DFT-HSE06 run on Ba3Os2RuRh3P6 in F222 finished: calculated VBM–CBM gap = 0.00 eV
PET-OMat-S (machine-learned potential) run on rhombohedral Ni3Pt4 in R3, #146, neutral antisite Pt on the Ni sublattice, supercell of 28 atoms, under platinum-rich conditions finished: defect formation enthalpy ΔH_f = -0.03 eV
DFT-r2SCAN run on Nb5IrRh4 in P4/mmm, (110) surface, 4.0 Å film finished: work function φ = 4.23 eV
rev-vdW-DF2 run on hexagonal Al3CuZr3Ge2 in P-62m, #189, neutral Ge vacancy defect, supercell of 27 atoms finished: electronic DOS in a window of about ±0.4 eV centered on the Fermi energy = 0.549 states/eV per atom
HSE12+SOC run on rhombohedral Zn3Mg2S4Te (11-20) surface in R3m, #160, 5.9-Å-thick slab finished: electron affinity χ = 2.92 eV
HISS run on hexagonal AuCaAs (11-20) surface in P63mc, #186, 4.4-Å-thick slab finished: ionization energy = 4.50 eV
HSEsol run on cotunnite-type MnF2 (001) surface, 6.9-Å-thick slab (remark: not the ground state; doubtful: the cells may differ in a second way, such as a distortion that only some of them made, so their differences needn't come from the stated change) finished: calculated VBM–CBM gap = 4.36 eV; vs experiment: bulk MnF2 (rutile, P42/mnm): band gap = 9.0 eV
DFT-PBEsol run on tetragonal AgPdSr2 (110) surface in P4/mmm, #123, 5.3-Å-thick slab finished: work function φ = 2.31 eV
DFT-r2SCAN run on SrLaPt2P2 in P-3m1, (11-20) surface, 4.1 Å film finished: work function φ = 3.53 eV
B1WC run on orthorhombic AlHg2CuTe4 in Pmn21, #31 finished: calculated VBM–CBM gap = 0.95 eV
SevenNet-0 (machine-learned potential) run on orthorhombic InScSi2O7 in Imma, #74 finished: atomic volume = 9.7 Å³/atom
BEEF-vdW run on tetragonal Ti2ZrC3 in I4/mmm, #139, N-for-C substitution (next to 2 Ti and 4 Zr), 1 in every 15 substituted finished: electronic DOS in a window of about ±0.4 eV centered on the Fermi energy = 0.180 states/eV per atom
DFT (LDA) run on monoclinic Al4Y4O11 in Pm, #6, neutral Al self-interstitial, 38 atoms per supercell, pure elements as reference (remark: doubtful: it includes the strain energy of another functional's geometry) finished: defect formation enthalpy ΔH_f = 6.70 eV
rVV10 run on W2V2S5Se3 in P3m1, P substituting for S (site 1 of 5), 6.67% P finished: electronic DOS in a window of about ±0.4 eV centered on the Fermi energy = 0.275 states/eV per atom, spin polarisation near the Fermi level = -17.20 %, net magnetic moment of the simulation cell (spin only) = 2.689 μB, maximum site-projected spin moment = 0.828 μB
SevenNet-l3i5 (machine-learned potential) run on cubic PtGa2In6O8 in Fm-3m, #225 finished: polycrystalline longitudinal sound velocity = 4.703 km/s, v_t (polycrystal) = 2.169 km/s, Debye characteristic temperature from elastic data = 292.2 K
DFT-HSE06 run on monoclinic SnCdK2S4 in C2, #5, I-for-S substitution (site 2 of 2), dopant: I, 6.25% finished: calculated largest gap near E_F = 1.250 eV, calculated electronic gap between occupied and empty levels = 1.012 eV, net magnetic moment of the simulation cell (spin only) = 1 μB, maximum site-projected spin moment = 0.198 μB; vs experiment: undoped SnCdK2S4 (monoclinic): band gap = 2.2 eV